DFT results

When the reaction Mo(MeCp)(CO)2(NO) → O* + C8H7MoNO2* (Mo(MeCp)(CO)2(NO) = dicarbonyl(methylcyclopentadienyl)(nitrosyl)molybdenum) at a full inhibitor layer of acetylacetone (enol) (bound by Hacac → C5H7O2* + ½ H2; 2.7 per nm²) on pristine W(110) (A = 1.48 nm², P = 10 Pa) is calculated with transition-state theory on rev-vdW-DF2//r²SCAN+rVV10 (remark: not checked against measurements; from a constrained structure, not a true saddle; the top may be a constrained point on the way into the layer; with estimated vibrations), the Arrhenius activation energy of the reaction from the adsorbed state (250 °C) is 0.89 eV, the log10 of the rate constant of the reaction from the adsorbed state in s⁻¹ (250 °C) is 0.7 and the log10 of the reaction probability per collision (250 °C) is -13.5.
We ran r2SCAN on the B–Hf complex (B_Si–Hf_Si) in β-Si3N4 in P6_3/m, no. 176 (charge -1, C1 but nearly Cs symmetry, local vibrational mode: the 2nd highest of 3, in a phonon gap) (remark: its lab check passed, but had no case like this) and found that its isotope shift of the harmonic wavenumber (¹⁰B in place of ¹¹B at the defect's B) is 8.2 cm-1.
When the vanadium–palladium neutral-atom pair in isolation (most stable electronic state found, E = 0 for the dissociated atoms) is calculated with scalar-relativistic LDA (remark: not checked against measurements), the interaction energy (1.2 Å apart) is 38.84 eV, the interaction energy (1.3 Å apart) is 21.84 eV, the interaction energy (1.4 Å apart) is 11.44 eV, the interaction energy (1.5 Å apart) is 5.169 eV, the interaction energy (1.6 Å apart) is 1.426 eV and the interaction energy (1.8 Å apart) is -2.129 eV.
When the dissociation of adsorbed CH2C(O)CHC(CH)O into adsorbed CH2C(O)CHC(C)O and H on Ru(0001) is calculated with harmonic transition-state theory on r²SCAN+rVV10//rev-vdW-DF2 (remark: the same calculation in rev-vdW-DF2 missed its lab check on barriers), the log10 of the forward rate constant in s⁻¹ (200 °C) is 9.9, the log10 of the forward rate constant in s⁻¹ (300 °C) is 10.5, the log10 of the forward rate constant in s⁻¹ (400 °C) is 10.9 and the log10 of the backward rate constant in s⁻¹ (300 °C, per site at unit coverages) is 7.2.
We ran a collision-limit estimate on CCSD(T)//PBE0-D3(BJ) on the gas-phase reaction ZnH(OEt) → Zn(OEt) + H (remark: not checked against measurements) and found that its log10 of an upper bound on the high-pressure rate constant in s⁻¹ (200 °C) is -21.8, its log10 of an upper bound on the high-pressure rate constant in s⁻¹ (300 °C) is -15.1 and its log10 of an upper bound on the high-pressure rate constant in s⁻¹ (400 °C) is -10.3.
When an Os substitutional on Zr in baddeleyite (ZrO2) (N↑ − N↓ equivalent to 3 μB at q = +1 and 2 μB at q = 0) is calculated with r2SCAN (remark: such energies were too low in their lab check), the vertical emission energy if radiative (electron capture at charge +1) is 1.20 eV and the vertical photoionization energy (electron release from charge 0) is 2.70 eV.
We ran RPBE on rescaled r²SCAN geometries on a free-standing 0.74 nm thick (100) film of RhAl in Pm-3m (5 atomic layers, both faces Al-terminated) (remark: not checked against measurements) and found that its excess energy over the bulk crystal (0 K, surplus atoms referred to Al metal) is 0.330 eV/atom and its excess energy per nominal surface area (0 K, surplus atoms referred to Al metal) is 1.45 J/m².
We ran PBE0-D3(BJ)//ωB97X-D3(BJ) on the gas-phase ion-pair formation e⁻ + HfCl3(NC4H8) → HfCl3⁻ + NC4H8⁺ (rearranged) + e⁻ (ligand: pyrrolidino) (remark: not checked against measurements) and found that its thermochemical threshold energy at 0 K is 8.17 eV.
We ran r²SCAN+rVV10//rev-vdW-DF2 on an adlayer of iPr-dad on Ni(111) (1.32 nm² cell, iPr-dad: 1,4-diisopropyl-1,4-diazabutadiene) (remark: not checked against measurements) and found that its mean adsorption energy per adsorbate (negative if bound) (0.8 per nm²) is -3.21 eV.
When gaseous SiMe2Br2 (name: dibromodimethylsilane) is calculated with binary-encounter-Bethe (BEB) theory on Hartree-Fock orbitals with an ωB97M-V threshold (remark: not checked against measurements), the total electron-impact ionization cross section at 100 eV is 15.4 Å², the total electron-impact ionization cross section at 200 eV is 11.7 Å², the total electron-impact ionization cross section at 500 eV is 6.65 Å² and the total electron-impact ionization cross section at 1000 eV is 3.97 Å².
When the gas-phase abstraction reaction of RhCl(PF3)2 with SiCl3 to give Rh(PF3)2 and SiCl4 is calculated with collision theory for hard spheres 5 Å across (remark: not checked against measurements; no saddle was found, and the real rate may be far lower; one step's saddle wasn't found in DFT), the log10 of an upper bound on the rate constant in cm³ molecule⁻¹ s⁻¹ (100 °C, high-pressure limit) is -9.6, the log10 of an upper bound on the rate constant in cm³ molecule⁻¹ s⁻¹ (200 °C, high-pressure limit) is -9.6, the log10 of an upper bound on the rate constant in cm³ molecule⁻¹ s⁻¹ (300 °C, high-pressure limit) is -9.5 and the log10 of an upper bound on the rate constant in cm³ molecule⁻¹ s⁻¹ (400 °C, high-pressure limit) is -9.5.
We ran r²SCAN+rVV10//rev-vdW-DF2 on the reaction Ir(MeCp)* + O* → Ir* + cyclo[C(CH3)(O)CHCHCHCH]* on Ir(211) (remark: this method puts whole depositions too far uphill) and found that its reaction energy (each species adsorbed separately) is 0.93 eV.
We ran LC-ωPBE-D3(BJ)/SMD//B3LYP-D4 with no outer waters on the aqueous ligand substitution [B(OH)3] + C2H4O2 → [B(C2H3O2)(OH)2] + H2O (ligand, in any protonation state: acetate) (remark: not checked against measurements, and ωB97M-V/SMD's mean absolute error on binding constants is 8.1 log units) and found that its log10 of the equilibrium constant at 25 °C is -5.5.
When an isolated pair of neutral Na and K atoms (lowest electronic state found, classical scattering by the repulsive part of the potential, K striking Na at rest, by laboratory energy) is calculated with scalar-relativistic r²SCAN (remark: not checked against measurements), the nuclear stopping cross section (at 270 eV) is 370 eV Å², the nuclear stopping cross section (at 810 eV) is 561 eV Å², the nuclear stopping cross section (at 2701 eV) is 859 eV Å² and the nuclear stopping cross section (at 8102 eV) is 1050 eV Å².
When a Zn atom (bonded to 4 O; 3.10 Å from the defect) at interstitial H (charge +1; as a hydroxyl; nearest metals Zn at 2.5 Å, In at 2.6 Å, Ga at 2.9 Å, Zn at 2.9 Å and Zn at 3.1 Å) in amorphous InGaZnO4 quenched at 3 K/ps is calculated with r2SCAN (remark: not checked against measurements; a learned potential made the glass; includes a lasting rearrangement of the glass; without the cell's charged background, about 0.2 eV higher per unit of positive charge; with the core hole its sign may differ), the initial-state Zn 1s binding-energy shift (relative to its element's mean in the defect-free film) is 0.03 eV and the initial-state Zn 1s binding-energy shift (relative to the same atom without the defect) is 0.12 eV.
When Cu on Co's site in CoSi in P213 is calculated with r2SCAN, the relaxation volume (216-site supercell) is 2.6 Å³, the distance from the defect atom to the nearest Si atom is 2.36 Å and the Bader charge of the Cu defect atom is -0.14 e.
When a C atom (in C12H31MoN4; bonded to N and 3 C; C-N 1.44 Å, C-C 1.54 Å) of the adsorbed product of the step O-H* + Mo(NtBu)2(NMe2)2 → O-Mo(NtBu)(NHtBu)(NMe2)2* on OH-terminated α-cristobalite SiO2(101) bearing 4.9 single Si–OH groups per square nanometer (coverage 0.61 × 10¹⁴ cm⁻²) is calculated with HSE06 ΔSCF on r²SCAN+rVV10 geometries (remark: its lab check passed, but had no case like this; the product may have lower forms), the core-level C 1s binding energy (from the vacuum level of the adsorbate-free surface, calibrated to one measured line) is 292.16 eV.
We ran ωB97M-V//ωB97X-D3(BJ) on AlH3(C2H4)(g) dissociating to AlH3(g) and C2H4(g) (remark: not checked against measurements) and found that its bond dissociation energy at 0 K is 0.43 eV.
When the first intermediate in the aqueous cleavage of the Si-O bond of Si(OH)2F-OSi(OH)3 (a cluster model of SiO2) by water (helped by H3PO4) (3 further explicit waters, etchant at 1 mol/L, associative path; at this point: adduct) is calculated with ωB97M-V/SMD//B3LYP-D4, the Si-O Wiberg bond order (bond to the leaving group) is 0.68, the intrinsic atomic orbital charge on the central Si is 1.94 e and the intrinsic atomic orbital charge on the leaving O is -1.02 e.
When an O atom (bonded to 2 In and 2 Zn; to 3 In and 1 Zn without the defect; 2.02 Å from the defect) at an O vacancy (charge +2; the missing O was bonded to 2 In and 2 Zn; nearest metals Zn at 2.1 Å, In at 2.4 Å, In at 2.5 Å, Zn at 2.5 Å and In at 3.2 Å) in In-Ga-Zn oxide (amorphous, 3:1:2 metal atomic ratio) is calculated with r2SCAN (remark: such values missed their lab check; a learned potential made the glass), the quadrupole coupling C_Q of ¹⁷O is 2.09 MHz and the field-gradient asymmetry η is 0.82.
When gaseous IrCl3⁻ (doublet, anion of: iridium trichloride) is calculated with r²SCAN-D4//ωB97X-D3(BJ) (remark: a ground state's spin is unsure), the electronic energy of the quartet relative to the doublet is 0.10 eV.
We ran r2SCAN on covellite CuS (r²SCAN geometry) and found that its ballistic conductance per area (across the (0001) plane) is 0.143 ×10¹⁵ S/m², its ballistic conductance per area (across the (10-10) plane) is 0.419 ×10¹⁵ S/m², its ballistic conductance per area (across the (11-20) plane) is 0.423 ×10¹⁵ S/m² and its ballistic conductance per area (across the (10-11) plane) is 0.411 ×10¹⁵ S/m².
When the yttrium–barium neutral-atom pair in isolation (lowest state found, V(r)/(Z_1Z_2e²/4πε_0r)) is calculated with scalar-relativistic r²SCAN (remark: not checked against measurements), the screening function (0.8 Å apart) is 0.0160, the screening function (0.9 Å apart) is 0.0116, the screening function (1 Å apart) is 0.00870, the screening function (1.1 Å apart) is 0.00657, the screening function (1.2 Å apart) is 0.00497 and the screening function (1.3 Å apart) is 0.00375.
We ran B3LYP-D4/C-PCM on Ge–Si bond cleavage in Ge(OH)3-SiH3 (a cluster model of SiGe) by HF2⁻ in aqueous solution (extra explicit waters: 3, etchant: 1 M, mechanism: associative) (remark: this method missed its lab check; ωB97M-V's barriers for Ge and SiGe are far above those from measured etch rates) and found that its Gibbs energy rise at 25 °C (between the two points that set ωB97M-V's barrier) is 166.0 kJ/mol.
We ran r²SCAN+rVV10//rev-vdW-DF2 on MoO3 adsorbed on Mo(110) (remark: the same calculation in rev-vdW-DF2 missed its lab check; some starts fell apart, so it may be short-lived) and found that its adsorption energy (negative if bound) is -6.71 eV and its formation energy (against Mo(s), H2O(g) and H2(g)) is -3.20 eV.
We ran ωB97M-V//ωB97X-D3(BJ) on the gas-phase dissociation Nb(SH)4⁻ → Nb(SH)3⁻ (rearranged) + SH (remark: not checked against measurements; a ground state's spin is unsure) and found that its dissociation energy at 0 K is 2.25 eV.
When Si in Fd-3m, no. 227 (triaxial tension, σ1 = σ2 = σ3) is calculated with HSE06 on r²SCAN geometries (remark: not checked against measurements), the ideal hydrostatic tensile strength (estimated at r2SCAN's peak strain) is 16.0 GPa.
We ran PBEsol ΔSCF on r²SCAN geometries on interstitial H next to interstitial H in 2H-WS2 in P63/mmc (2H polytype, at the measured lattice, charge 0, atom: S with 3 W at 2.38 to 2.40 Å, 2.1 Å from the defect) (remark: such values missed their lab check, which had only other elements) and found that its core-level S 2p binding-energy shift (relative to the perfect crystal) is 0.06 eV.
When gaseous TeH(SMe)⁺ (doublet, cation of: hydrido(methanethiolato)tellurium) is calculated with ωB97X-D3(BJ), the Te-H distance (center to ligand) is 1.654 Å, the Te-S distance is 2.293 Å and the H-Te-S angle is 91 degrees.
When a W substitutional on Ge in zinc-blende Ge0.5Si0.5 in F-43m, no. 216 (ordered supercell, q = 0, 2 unpaired spins, defect density 1e20 cm⁻³) is calculated with PBEsol (partly with r²SCAN force constants) + T-matrix and Boltzmann transport (remark: the same calculation in r2SCAN missed its lab check; leaves out scattering by the defect's spin or reorientation; from a small supercell, whose images affect the defect strongly; the real, disordered material conducts heat much less well), the lattice thermal conductivity at 200 K is 50.8 W/(m K), the lattice thermal conductivity at 400 K is 29.9 W/(m K) and the lattice thermal conductivity at 600 K is 22.2 W/(m K).
We ran LAK on r²SCAN geometries on an O atom (bonded to 3 Ga; 3.89 Å from the defect) at interstitial H (charge +1; as a hydroxyl; nearest metals Zn at 2.4 Å, Zn at 2.5 Å, Zn at 2.7 Å, Ga at 3.1 Å and Ga at 3.1 Å) in In-Ga-Zn oxide (amorphous, 1:2:1 metal atomic ratio) (remark: such values missed their lab check; a learned potential made the glass) and found that its quadrupole coupling C_Q of ¹⁷O is 5.56 MHz.
When an In atom (neighbours O at 2.10, 2.10, 2.12, 2.14 and 2.17 Å; nearest metal Ga at 3.26 Å; 4.43 Å from the defect) at an O vacancy (charge +1; the missing O was bonded to 3 Ga and 1 Zn; nearest metals Ga at 1.7 Å, Ga at 2.0 Å, Ga at 2.4 Å, Zn at 2.6 Å and Ga at 3.6 Å) in In-Ga-Zn oxide (amorphous, 1:4:1 metal atomic ratio) is calculated with LAK on r²SCAN geometries (remark: not checked against measurements; a learned potential made the glass; the isotropic part lacks core polarization; this form is never the stable one in HSE06), the isotropic ¹¹⁵In hyperfine coupling is 79.0 MHz, the principal ¹¹⁵In hyperfine value (smallest in size) is 77.0 MHz, the principal ¹¹⁵In hyperfine value (middle in size) is 78.0 MHz and the principal ¹¹⁵In hyperfine value (largest in size) is 83.0 MHz.